| Formula | Case | Theory | Remark | Result |
|---|---|---|---|---|
| amorphous Ga-Zn oxide (Ga:Zn = 5:1) | O atom (bonded to 3 Ga; 2.73 Å from the defect) (the higher in coupling of 2 such) at an O vacancy with one H 2.9 Å away (charge -1; as H on metal; the missing O was bonded to 3 Ga; the metals nearest to the vacant site are Ga at 1.5 Å, Ga at 1.6 Å, Ga at 2.1 Å, Ga at 3.1 Å and Ga at 3.5 Å) | DFT (r2SCAN) | such values missed their lab check; a learned potential made the glass; metals trap two of the electrons | quadrupole coupling C_Q of ¹⁷O 5.75 MHz; field-gradient asymmetry η 0.27 |
| amorphous Ga-Zn oxide (Ga:Zn = 2:1) | O atom (bonded to 2 Ga and 1 Zn; 3.63 Å from the defect) at interstitial H (charge -1; as H on metal; nearest metals Ga at 1.7 Å, Zn at 1.8 Å, Ga at 2.2 Å, Zn at 3.0 Å and Ga at 3.1 Å) | DFT (r2SCAN) | such values missed their lab check; a learned potential made the glass; usually not the lowest form at this charge; the sign means little, as η is near 1 | quadrupole coupling C_Q of ¹⁷O -4.54 MHz; field-gradient asymmetry η 0.95 |
| amorphous In-Zn-O with In:Zn = 2:1 | O atom (bonded to 2 In and 1 Zn; 3.87 Å from the defect) at an O vacancy (charge +2; the missing O was bonded to 3 In and 1 Zn; nearest metals In at 2.0 Å, Zn at 2.4 Å, In at 2.5 Å, In at 2.6 Å and Zn at 3.2 Å) | HSE06 on r²SCAN geometries | such values missed their lab check; a learned potential made the glass | quadrupole coupling C_Q of ¹⁷O 5.23 MHz |
| amorphous indium gallium zinc oxide with an atomic ratio of In:Ga:Zn = 4:1:1 | O atom (bonded to 3 In; 2.80 Å from the defect) at an O vacancy (charge 0; the missing O was bonded to 4 In; nearest metals In at 2.0 Å, In at 2.1 Å, In at 2.5 Å, In at 2.7 Å and Ga at 3.4 Å) | DFT (r2SCAN) | such values missed their lab check; a learned potential made the glass | quadrupole coupling C_Q of ¹⁷O 5.19 MHz; field-gradient asymmetry η 0.23 |
| amorphous Ga-Zn-O with Ga:Zn = 1:1 | O atom (bonded to 2 Ga and 1 Zn; 2.86 Å from the defect) at an O vacancy holding one H (charge -1; as H on metal; the missing O was bonded to 2 Ga and 1 Zn; nearest metals Ga at 1.2 Å, Ga at 1.8 Å, Zn at 2.1 Å, Ga at 3.4 Å and Ga at 3.7 Å) | DFT (r2SCAN) | such values missed their lab check; a learned potential made the glass; metals trap two of the electrons | quadrupole coupling C_Q of ¹⁷O 5.12 MHz; field-gradient asymmetry η 0.74 |
| amorphous In-Zn-O with In:Zn = 5:1 | O atom (bonded to 4 In at 2.14 to 2.22 Å) (the lower in coupling of 2 such), defect-free, quenched sample 3 | r²SCAN with semicore states | such values missed their lab check; a learned potential made the glass | quadrupole coupling C_Q of ¹⁷O -1.85 MHz |
| amorphous In-Zn-O with In:Zn = 1:2 | O atom (bonded to 3 In and 1 Zn at 2.12 to 2.28 Å), defect-free, quenched sample 6 | LAK on r²SCAN geometries | such values missed their lab check; a learned potential made the glass | quadrupole coupling C_Q of ¹⁷O -2.64 MHz |
| amorphous indium gallium zinc oxide with an atomic ratio of In:Ga:Zn = 2:3:1 | O atom (bonded to 1 Ga and 3 Zn; 3.55 Å from the defect) at an O vacancy with one H 4.2 Å away (charge -1; as H on metal; the missing O was bonded to 2 In and 2 Ga; the metals nearest to the vacant site are In at 1.6 Å, Zn at 1.8 Å, Ga at 1.9 Å, Ga at 3.1 Å and Ga at 3.6 Å) | LAK on r²SCAN geometries | such values missed their lab check; a learned potential made the glass; it may ionize in a larger cell; metals trap two of the electrons, and in HSE06 such forms are almost never as stable as charge +1 | quadrupole coupling C_Q of ¹⁷O -1.63 MHz |
| amorphous indium gallium zinc oxide with an atomic ratio of In:Ga:Zn = 3:1:2 | O atom (bonded to 3 In and 1 Zn; 3.24 Å from the defect) at an O vacancy with one H 2.0 Å away (charge -1; as H on metal; the missing O was bonded to 3 In; the metals nearest to the vacant site are In at 1.7 Å, In at 1.7 Å, In at 2.2 Å, Ga at 3.6 Å and Ga at 3.6 Å) | DFT (r2SCAN) | such values missed their lab check; a learned potential made the glass; metals trap two of the electrons, and in HSE06 such forms are almost never as stable as charge +1 | quadrupole coupling C_Q of ¹⁷O 1.77 MHz; field-gradient asymmetry η 0.51 |
| amorphous In-Ga-O with In:Ga = 1:1 | O atom (bonded to 1 In and 3 Ga at 1.91 to 2.45 Å), defect-free, quenched sample 7 | r²SCAN with semicore states | such values missed their lab check; a learned potential made the glass | quadrupole coupling C_Q of ¹⁷O -3.47 MHz |
| amorphous In-Ga-O with In:Ga = 2:1 | O atom (bonded to 2 In and 1 Ga; 3.42 Å from the defect) at interstitial H (charge -1; as a hydroxyl; nearest metals In at 2.6 Å, In at 2.6 Å, In at 2.8 Å, In at 2.9 Å and In at 3.3 Å) | LAK on r²SCAN geometries | such values missed their lab check; a learned potential made the glass; metals trap two of the electrons, and in HSE06 such forms are almost never as stable as charge +1 | quadrupole coupling C_Q of ¹⁷O 5.44 MHz |
| amorphous Ga-Zn-O with Ga:Zn = 1:2 | O atom (bonded to 2 Ga and 2 Zn; to 2 Ga and 1 Zn without the defect; 2.85 Å from the defect) at an O vacancy (charge 0; the missing O was bonded to 1 Ga and 3 Zn; nearest metals Zn at 1.6 Å, Zn at 1.7 Å, Ga at 1.8 Å, Zn at 2.3 Å and Zn at 3.5 Å) | DFT (r2SCAN) | such values missed their lab check; a learned potential made the glass | quadrupole coupling C_Q of ¹⁷O 3.78 MHz; field-gradient asymmetry η 0.53 |
| amorphous indium gallium zinc oxide with an atomic ratio of In:Ga:Zn = 2:1:3 | O atom (of a hydroxyl; neighbours Zn at 1.94 Å (which has 5 O), Zn at 1.97 Å (5 O); H at 0.966 Å; 0.97 Å from the defect) at interstitial H (charge -1; as a hydroxyl; nearest metals Zn at 2.3 Å, Zn at 2.4 Å, Ga at 2.7 Å, Zn at 2.9 Å and Ga at 3.0 Å) | LAK on r²SCAN geometries | such values missed their lab check; a learned potential made the glass; it may ionize in a larger cell; metals trap two of the electrons, and in HSE06 such forms are almost never as stable as charge +1 | quadrupole coupling C_Q of ¹⁷O -7.89 MHz; field-gradient asymmetry η 0.54 |
| am-Ga2O3 | O atom (bonded to 3 Ga at 1.84 to 1.87 Å), defect-free, quenched sample 6 | r²SCAN with semicore states | such values missed their lab check; a learned potential made the glass | quadrupole coupling C_Q of ¹⁷O 5.04 MHz |
| amorphous indium gallium zinc oxide with an atomic ratio of In:Ga:Zn = 1:4:1 | O atom (bonded to 1 In, 1 Ga and 1 Zn; 3.13 Å from the defect) at an O vacancy holding two H (charge +2; as one H on metal and a hydroxyl; the missing O was bonded to 3 Ga; nearest metals Ga at 1.5 Å, Zn at 2.9 Å, Ga at 3.0 Å, Ga at 3.0 Å and Ga at 3.0 Å) | DFT (r2SCAN) | such values missed their lab check; a learned potential made the glass; includes a lasting rearrangement of the glass | quadrupole coupling C_Q of ¹⁷O 5.30 MHz; field-gradient asymmetry η 0.36 |
| amorphous In-Ga-Zn oxide (In:Ga:Zn = 10:1:1) | O atom (bonded to 4 In; 3.96 Å from the defect) at an O vacancy holding one H (charge -1; as H on metal; the missing O was bonded to 4 In; nearest metals In at 2.0 Å, In at 2.0 Å, In at 2.5 Å, In at 2.5 Å and Zn at 3.4 Å) | HSE06 on r²SCAN geometries | such values missed their lab check; a learned potential made the glass; it may ionize in a larger cell; metals trap two of the electrons, and in HSE06 such forms are almost never as stable as charge +1 | quadrupole coupling C_Q of ¹⁷O -1.87 MHz |
| amorphous In2O3 | O atom (bonded to 4 In at 2.10 to 2.46 Å), defect-free, quenched sample 7 | LAK on r²SCAN geometries | such values missed their lab check; a learned potential made the glass | quadrupole coupling C_Q of ¹⁷O -2.53 MHz |
| amorphous indium gallium zinc oxide with an atomic ratio of In:Ga:Zn = 1:1:2 | O atom (bonded to 1 In, 1 Ga and 1 Zn; to 1 In, 1 Ga and 2 Zn without the defect; 3.56 Å from the defect) at an O vacancy (charge +2; the missing O was bonded to 1 Ga and 3 Zn; nearest metals Zn at 2.1 Å, Zn at 2.3 Å, Ga at 2.9 Å, Zn at 2.9 Å and Zn at 3.4 Å) | LAK on r²SCAN geometries | such values missed their lab check; a learned potential made the glass | quadrupole coupling C_Q of ¹⁷O 5.73 MHz |
| amorphous indium gallium zinc oxide with an atomic ratio of In:Ga:Zn = 3:1:1 | O atom (bonded to 3 In and 1 Zn; 2.99 Å from the defect) at an O vacancy with one H 2.7 Å away (charge -1; as H on metal; the missing O was bonded to 2 In and 1 Ga; the metals nearest to the vacant site are In at 1.5 Å, Ga at 1.7 Å, In at 2.9 Å, Zn at 3.2 Å and In at 3.3 Å) | HSE06 on r²SCAN geometries | such values missed their lab check; a learned potential made the glass; metals trap two of the electrons, and in HSE06 such forms are almost never as stable as charge +1; includes a lasting rearrangement of the glass | quadrupole coupling C_Q of ¹⁷O -3.70 MHz |
| amorphous In-Ga-O with In:Ga = 1:2 | O atom (bonded to 1 In and 2 Ga; to 2 In and 1 Ga without the defect; 1.54 Å from the defect) at an O vacancy (charge +2; the missing O was bonded to 3 Ga; nearest metals Ga at 2.1 Å, Ga at 2.4 Å, Ga at 2.5 Å, In at 3.2 Å and Ga at 3.3 Å) | DFT (r2SCAN) | such values missed their lab check; a learned potential made the glass | quadrupole coupling C_Q of ¹⁷O 5.09 MHz; field-gradient asymmetry η 0.53 |
| amorphous indium gallium zinc oxide with an atomic ratio of In:Ga:Zn = 1:2:1 | O atom (bonded to 1 In, 2 Ga and 1 Zn; 3.43 Å from the defect) at interstitial H (charge +1; as a hydroxyl; nearest metals Ga at 2.3 Å, In at 2.6 Å, Ga at 2.8 Å, Ga at 2.8 Å and Ga at 2.9 Å) | LAK on r²SCAN geometries | such values missed their lab check; a learned potential made the glass | quadrupole coupling C_Q of ¹⁷O 2.01 MHz |
| amorphous In-Ga-Zn oxide (In:Ga:Zn = 1:3:6) | O atom (bonded to 1 In, 1 Ga and 1 Zn; 2.63 Å from the defect) at an O vacancy holding one H (charge -1; as H on metal; the missing O was bonded to 1 Ga and 3 Zn; nearest metals Zn at 1.5 Å, Ga at 1.7 Å, Zn at 2.0 Å, Zn at 2.3 Å and Ga at 3.5 Å) | HSE06 on r²SCAN geometries | such values missed their lab check; a learned potential made the glass; metals trap two of the electrons, and in HSE06 such forms are almost never as stable as charge +1 | quadrupole coupling C_Q of ¹⁷O 5.22 MHz |
| amorphous indium gallium zinc oxide with an atomic ratio of In:Ga:Zn = 1:1:4 | O atom (bonded to 2 In, 1 Ga and 1 Zn; 3.94 Å from the defect) at an O vacancy holding one H (charge -1; as H on metal; the missing O was bonded to 1 Ga and 2 Zn; nearest metals Zn at 1.4 Å, Ga at 1.8 Å, Zn at 2.0 Å, Zn at 3.4 Å and In at 3.6 Å) | DFT (r2SCAN) | such values missed their lab check; a learned potential made the glass; it may ionize in a larger cell; metals trap two of the electrons, and in HSE06 such forms are almost never as stable as charge +1 | quadrupole coupling C_Q of ¹⁷O 3.62 MHz; field-gradient asymmetry η 0.66 |
| amorphous In-Zn oxide (In:Zn = 1:5) | O atom (bonded to 4 Zn; 2.94 Å from the defect) at an O vacancy (charge +2; the missing O was bonded to 4 Zn; nearest metals Zn at 1.9 Å, Zn at 2.2 Å, Zn at 2.5 Å, Zn at 2.5 Å and Zn at 3.3 Å) | LAK on r²SCAN geometries | such values missed their lab check; a learned potential made the glass | quadrupole coupling C_Q of ¹⁷O 3.54 MHz |